First-principles data

* amorphous InGaZnO4 (cooled at 270 K/ps), Zn atom (bonded to 5 O at 1.97 to 2.26 Å), defect-free, quenched sample 8: HSE06 on r2SCAN geometries (remark: such values missed their lab check; a learned potential made the glass) ⁶⁷Zn quadrupole coupling constant (C_Q) 20.2 MHz